Q: What does AM05 give for NiAs-type SnCu?
A: The density of states within about 0.4 eV of the Fermi level is 0.342 states/eV per atom.

Task: estimate the r²SCAN result for the (110) surface plane of Mn2Fe2PdNi3 intermetallic (P4/mmm) (film thickness 5.6 Å).
Answer: net moment 2.10 μB per atom

Q: What does HSEsol give for the (010) surface plane of cobalt nickel boride CoNiB (Fdd2) (film thickness 4.6 Å) (remark: doubtful)?
A: The work function is 5.32 eV.

Task: estimate the OFR2 result for UAgCu4 intermetallic (F-43m) (remark: not the ground state; doubtful: the cell isn't fully relaxed).
Answer: density of states within about 0.4 eV of the Fermi level 1.457 states/eV per atom, spin polarisation near the Fermi level 71.04 % and largest spin moment on one atom 1.687 μB

Q: What does GGA-PBEsol give for the (101) surface plane of Pt2Ag3 intermetallic (I4/mmm) (film thickness 11.0 Å)?
A: The work function is 4.85 eV.

Q: What does r²SCAN give for WMoIrRh (Pmmm)?
A: The lattice constant a is 3.876 Å, the lattice constant b is 3.887 Å and the lattice constant c is 3.899 Å.

Task: estimate the r2SCAN-L result for the niobium tungsten selenide NbWSe4 (Pm).
Answer: density of states within about 0.4 eV of the Fermi level 0.460 states/eV per atom

Q: What does SevenNet-0 (machine-learned potential) give for Cu2InSn (Pmmn)?
A: The lowest optical phonon at the zone centre (negative if imaginary) is 22.62 cm⁻¹.

Q: What does r²SCAN give for ordered RbInSe0.5S1.5 (Pm)?
A: The volume is 26.3 Å³ per atom.

Q: What does HSE give for MgGaAlSe2STe (P1)?
A: The bulk modulus is 37 GPa.

Q: What does mTASK give for the (11-20) surface of ZnInF6 (R-3) (10.5 Å film)?
A: The work function is 10.27 eV.

Q: What does optB88-vdW give for the (100) surface of YPd2Zn4 (P42/mnm) (11.0 Å film) (remark: doubtful: it includes the strain energy of another functional's geometry)?
A: The surface energy is 1.50 J/m².